Calculated properties

| Crystal | Space group | Case | Method | Remark | Result |
|---|---|---|---|---|---|
| ordered ZnSe0.2S0.8 | I-4m2 | - | r2SCAN | - | density 4.39 g/cm³; energy above competing phases 6 meV/atom; cohesive energy 3.11 eV/atom |
| antiperovskite Co3CuN | - | (111) surface plane | r2SCAN | - | work function 5.29 eV |
| Pd2MnIn | Fm-3m | - | r2SCAN | - | shear modulus 34 GPa; Young's modulus 95 GPa |
| Ca2HfO4 | Pbam | - | r2SCAN | - | electronic permittivity by r2SCAN 3.74 |
| Ca23PdHf4O32 | Cmmm | - | HSE06 | - | computed band gap 3.13 eV |
| KSn2Br5 | I4/mcm | - | r2SCAN+rVV10 | - | magnetic moment 0.00 μB per atom |
| TbCdSn2 | P4/mmm | (212) surface plane | r2SCAN | - | surface energy 0.70 J/m² |
| Cu2CdSnTe4 | I-42m | - | the study of doping limits (r2SCAN+rVV10, against HSE06's band edges) | - | n-type doping limit below the conduction-band bottom 0.30 eV; p-type doping limit above the valence-band top -0.07 eV; lower doping limit -0.07 eV |
| LiSrBi | Pnma | (102) surface plane | r2SCAN | - | surface energy 0.62 J/m² |
| ZrOTe | P4/nmm | (001) surface plane | HSE06, as a correction to r2SCAN+rVV10 | - | ionisation energy by HSE06 5.43 eV; electron affinity by HSE06 at the most stable face 4.26 eV |
| Lu2FeC4 | Ibam | - | r2SCAN+rVV10 | - | magnetic moment 0.00 μB per atom |
| LiAlTe2 | I-42d | (101) surface | band alignment (HSE06, as a correction to r2SCAN+rVV10) | from the mean of two faces 0.9 eV apart; about 0.3 eV more on a face of like energy | margin for making oxygen at pH 7 by HSE06 0.60 eV; limiting margin for splitting neutral water by HSE06 at the most stable face 0.60 eV |